At the r2SCAN+rVV10 level, the band of the antisymmetric Si-C stretch of CH3 bonded to Si (mixed with the rock of CH3 bonded to Si; one mode per cell) at the reacting site after the step SiMe3(NMe2) → SiMe3* + NMe2* on bare (10-10) facet of AlN (cell covering 0.9 square nanometres) (remark: the product may have lower forms) shows a contribution of the assigned motion to the band of 58 %.
At the r2SCAN+rVV10 level, the band of the symmetric Si-N stretch of NH bonded to two Si (mixed with the rock of CH3 bonded to Si; symmetric Si-C stretch of CH3 bonded to Si; one mode per cell) at the reacting site after the step N-H* + SiMe3Cl → N-SiMe2Cl* + CH4 on β-Si3N4(0001) surface terminated with 6.0 NH2 and 6.0 NH per nm² (cell covering 1.5 square nanometres) (remark: the product may have lower forms; less sure, as it couples to atoms that were held) shows a contribution of the assigned motion to the band of 29 %.
According to r2SCAN+rVV10, the band of the O-Si stretch of SiH3 bonded to O (mixed with the antisymmetric deformation of SiH3 bonded to O; skeletal bend at Al bonded to six O; one mode per cell) at the reacting site after the step O-H* + SiH3(NSi2H6) → O-SiH3* + disilazane on hydroxylated α-Al2O3(0001), with 15.3 bridging OH per nm² (1.4 nm² cell) (remark: the product may have lower forms) has a contribution of the assigned motion to the band of 58 %.
According to r2SCAN+rVV10, the band of the bend of CH bonded to two C and Pt (mixed with the C-C stretch of CH bonded to two C and Pt; the 3rd highest in wavenumber of 6 such; one mode per cell) at the reacting site after the step Pt(MeCp)Me3 → C9H15Pt* + H* (Pt(MeCp)Me3 dissociates at a C-H bond of the ring's methyl) on Ir(111), with a quarter layer of O in fcc hollows (2×2) (1.0 nm² cell) (remark: the product may have lower forms) has a contribution of the assigned motion to the band of 54 %.
According to r2SCAN+rVV10, the band of the rock of CH3 bonded to three Mo (mixed with the symmetric Mo-C stretch of CH3 bonded to three Mo; the lower in wavenumber of 2 such; one mode per cell) at the reacting site before the step Me* → CH2* + H* (earlier: Me is adsorbed alone) on clean Mo(110) surface (cell covering 1.1 square nanometres) has a contribution of the assigned motion to the band of 72 %.
At the r2SCAN+rVV10 level, the band of the rock of CH3 bonded to C (the highest in wavenumber of 3 such; one mode per cell) at the reacting site after the step O-SiMe3* + AlMe2(OiPr) → O-AlMe(OiPr)* + SiMe4 (earlier: SiMe3(NMe2) binds at O-H and loses NMe2 as HNMe2) on Q³ α-cristobalite SiO2(101) surface (4.9 SiOH nm⁻²) (cell covering 1.6 square nanometres) (remark: the product may have lower forms) shows a contribution of the assigned motion to the band of 68 %.
According to r2SCAN+rVV10, the band of the skeletal bend at N bonded to two C and two Ru (mixed with the antisymmetric Ru-N stretch of N bonded to two C and two Ru; the 2nd highest in wavenumber of 3 such; one mode per cell) at the reacting site after the step Ti(NMe2)4 → Ti(NMe2)3* + NMe2* on Ru(0001), with a quarter layer of O in hcp hollows (2×2) (1.0 nm² cell) (remark: the product may have lower forms) has a contribution of the assigned motion to the band of 28 %.
At the r2SCAN+rVV10 level, the band of the bend of OH bonded to Si (mixed with the Si-O stretch of OH bonded to Si; the 4th highest in wavenumber of 4 such; one mode per cell) at the reacting site after the step O-H* + Hf(NMe2)4 → O-Hf(NMe2)3* + HNMe2 on OH-terminated 4H-SiC(0001) (one OH per surface Si atom) (cell covering 1.0 square nanometres) (remark: an idealized termination; the product may have lower forms) shows a contribution of the assigned motion to the band of 67 %.
According to r2SCAN+rVV10, the band of the rock of CH3 bonded to N (mixed with the antisymmetric N-C stretch of CH3 bonded to N; the 3rd highest in wavenumber of 3 such; 2 modes per cell) at the reacting site after the step Si-H* + Mo(NtBu)2(NMe2)2 → Si-Mo(NtBu)2(NMe2)* + HNMe2 on H–Si(100)(2×1) with one Si–H bond per dimer atom (cell covering 1.2 square nanometres) (remark: the product may have lower forms) has a contribution of the assigned motion to the band of 73 %.
According to r2SCAN+rVV10, the band of the bend of OH bonded to Ga and In (mixed with the Hf-O stretch of OH bonded to Hf and In; the lower in wavenumber of 2 such; one mode per cell) at the reacting site before the step O-H* + O-HfCl3* → (O)2HfCl2* + HCl (earlier: HfCl4 binds at O-H and loses Cl as HCl) on amorphous InGaZnO4 surface carrying 6.9 × 10¹⁴ OH/cm² (cell covering 1.2 square nanometres) (remark: one small patch, and a learned potential made the glass) has a contribution of the assigned motion to the band of 39 %.
According to r2SCAN+rVV10, the band of the bend of CH bonded to two C and two W (mixed with the C-C stretch of CH bonded to two C and W; one mode per cell) at the reacting site after the step aniline → NHPh* + H* (aniline dissociates at a bond to H) on bare W(110) (1.1 nm² cell) (remark: the product may have lower forms) has a contribution of the assigned motion to the band of 37 %.
At the r2SCAN+rVV10 level, the band of the antisymmetric Hf-O stretch of O bonded to three Hf (the 3rd highest in wavenumber of 3 such; one mode per cell) at the reacting site after the step O-H* + O-HfCl3* → (O)2HfCl2* + HCl (earlier: HfCl4 binds at O-H and loses Cl as HCl; one surface proton had also moved) on hydroxylated m-HfO2(001) with 7.6 bridging OH/nm² (cell covering 1.1 square nanometres) (remark: the product may have lower forms; less sure, as it couples to atoms that were held) shows a contribution of the assigned motion to the band of 76 %.
At the r2SCAN+rVV10 level, the band of the bend of OH bonded to Si (mixed with the Si-O stretch of OH bonded to Si; 2 modes per cell) at the reacting site after the step O-H* + HfCl4 → O-HfCl3* + HCl on Si0.5Ge0.5(100), with OH on each dimer's Si and H on its Ge, on alternate sides of the row (1.2 nm² cell) (remark: one random arrangement of the alloy; the product may have lower forms) shows a contribution of the assigned motion to the band of 44 %.